[r²SCAN] W2Ga2Al2Si (space group C2/m), (31-1) surface plane: surface energy per unit area = 1.66 J/m^2
[r²SCAN] HfW4C5 (space group P6_3/mmc), (10-13) surface plane: surface energy per unit area = 3.38 J/m^2
[r²SCAN] Mn2RuAl2Ge (space group P4/mmm), (103) surface plane: surface energy per unit area = 1.40 J/m^2
[r²SCAN] LaAgFe2O6 (space group R32), (10-14) surface plane: surface energy per unit area = 0.90 J/m^2
[r²SCAN+U] NaBaCr2F9 (space group P2_1/c), (10-2) surface plane (remark: perhaps lowered by a distortion): surface energy per unit area = 0.60 J/m^2
[r²SCAN+U] BaYCuFeO5 (space group P4mm), (001) surface plane (remark: may be polar): surface energy per unit area = 1.23 J/m^2
[r²SCAN] TaMn2Fe6 (space group I4_1/amd), (101) surface plane: surface energy per unit area = 2.38 J/m^2
[r²SCAN+U] FeMoF6 (space group R-3), (2-1-16) surface plane: surface energy per unit area = 0.73 J/m^2
[r²SCAN] Ta2NbCo9 (space group R-3m), (02-21) surface plane: surface energy per unit area = 2.62 J/m^2
[r²SCAN] enargite-type copper selenophosphate, (100) surface plane (remark: may be polar): surface energy per unit area = 0.32 J/m^2
[r²SCAN] KMnP (space group P6_3/mmc), (11-24) surface plane: surface energy per unit area = 0.42 J/m^2
[r²SCAN] W4Mo (space group I4/m), (210) surface plane: surface energy per unit area = 3.63 J/m^2
[r²SCAN+U] ScMoO3 (space group R3c), (11-20) surface plane: surface energy per unit area = 1.81 J/m^2
[r²SCAN] Ni3Ga2As (space group Pmn21), (301) surface, no spin: surface energy per unit area = 1.31 J/m^2
[r²SCAN] Ba3CdZnSc2As2O5 (space group I-4m2), (105) surface (remark: may be polar): surface energy per unit area = 0.91 J/m^2
[r²SCAN] Nb6Mn6ZnGaSi4 (space group Pmm2), (102) surface plane: surface energy per unit area = 2.04 J/m^2